Computed values

Crystal & Theory & Remark & Electron barrier [eV] & Hole barrier [eV] \\
\hline
Al(110) [Fm$\bar{3}$m]/BaCu$_2$S$_2$(101) [Pnma] & r²SCAN+rVV10 with HSE06 band edges & this method failed a lab check: a barrier's change between two metals on one substrate & 0.912 & 1.12 \\
ScAs(100) [Fm$\bar{3}$m]/AlP(100) [F$\bar{4}$3m] & r²SCAN+rVV10 with HSE06 band edges & this method failed a lab check: a barrier's change between two metals on one substrate & 1.40 & 0.862 \\